Calculated properties

| formula | symmetry | case | method | density of states N(E) averaged over approximately E_F ± 0.4 eV [states/eV per atom] |
|---|---|---|---|---|
| trigonal TaMo₃S₇Se | P3m1 | P on the S site (site 3 of 7), 1 out of 28 | rVV10 | 0.198 |